Calculated properties

When a gallium vacancy in SrGa2Ge2O8 [P21/c] (at (0.43, 0.08, 0.73), Wyckoff 4e, for the growth condition that minimizes the defect's E_f) is calculated with r2SCAN with HSE06 band edges (remark: further charges may be stable), the formation energy at the VBM for charge state +3 is 2.66 eV, the formation energy at the VBM for charge state +2 is 2.54 eV, the formation energy at the VBM for charge state +1 is 3.71 eV, the formation energy at the VBM for charge state 0 is 5.78 eV, the formation energy at the VBM for charge state -1 is 7.94 eV and the formation energy at the VBM for charge state -2 is 11.11 eV.